Calculated properties

TPSS gives MgAl2Se4 in Cccm, #66 (remark: doubtful) a reciprocal of the direction-averaged inverse hole effective mass of 0.542 m₀.
TASK predicts that ScSeF in P63/mmc, #194 has a reciprocal of the direction-averaged inverse hole effective mass of 0.546 m₀.
r²SCAN predicts that CuIrSnS4 in Imma, #74 has a reciprocal of the direction-averaged inverse hole effective mass of 0.663 m₀.
r²SCAN predicts that ordered Ba0.5Sr0.5MoO4 in Pm, #6 (remark: doubtful) has a reciprocal of the direction-averaged inverse hole effective mass of 3.198 m₀.
PBEsol gives CuMgZnAlTe4 in I-4, #82 a reciprocal of the direction-averaged inverse hole effective mass of 0.312 m₀, a G_H of 19.85 GPa, a VRH-averaged elastic modulus E of 52.49 GPa, a largest normal-mode wavenumber at the simulation cell's Brillouin-zone center of 298.6 cm^-1, an excess enthalpy over a mechanical mixture of I-42m CuZn2AlTe4 and I-42m CuMg2AlTe4 of 2.865 meV/atom and a Poisson's ratio (Hill) of 0.322.
PBEsol predicts that ordered Na0.5Li0.5HS in C2, #5 has a reciprocal of the direction-averaged inverse hole effective mass of 1.553 m₀.
PBEsol predicts that KLi2LaP2 in P-3m1, #164 has a reciprocal of the direction-averaged inverse hole effective mass of 0.434 m₀, a G_H of 28.36 GPa, a VRH-averaged elastic modulus E of 67.00 GPa, a second-order elastic constant C11 of 97.82 GPa and a second-order elastic constant C12 of 11.38 GPa.
r2SCAN+D3(BJ) predicts that BaCdSe2O6 in R-3, #148 has a reciprocal of the direction-averaged inverse hole effective mass of 2.663 m₀.
LDA gives CaAl2Te2Se2 in Pnc2, #30 a reciprocal of the direction-averaged inverse hole effective mass of 0.613 m₀.
PBEsol gives Li2MgSiSe4 in I-4 (remark: doubtful) a reciprocal of the direction-averaged inverse hole effective mass of 1.043 m₀.
PBEsol gives Sr2MoWO8 in I-4 a reciprocal of the direction-averaged inverse hole effective mass of 2.425 m₀, a G_H of 33.00 GPa, a VRH-averaged elastic modulus E of 85.86 GPa, a largest normal-mode wavenumber at the simulation cell's Brillouin-zone center of 913.6 cm^-1, an excess enthalpy over a mechanical mixture of I41/a SrWO4 and I41/a SrMoO4 of 0.170 meV/atom and a Poisson's ratio (Hill) of 0.301.
HSE06 gives Ag2SnSeTe2 in Cmc21 (remark: doubtful) a reciprocal of the direction-averaged inverse hole effective mass of 0.579 m₀.
SCAN+rVV10 gives TiSiC2 in P-4m2 a reciprocal of the direction-averaged inverse hole effective mass of 1.234 m₀.
TASK predicts that ordered Ga0.5Al0.5Se in Pnma, #62 (remark: doubtful) has a reciprocal of the direction-averaged inverse hole effective mass of 0.634 m₀.
HSE06 predicts that Ag2HgSnS2Te2 in Fmm2 (remark: doubtful) has a reciprocal of the direction-averaged inverse hole effective mass of 0.513 m₀.
mTASK gives NaInTe2 in P-4m2, #115 (remark: doubtful) a reciprocal of the direction-averaged inverse hole effective mass of 1.211 m₀.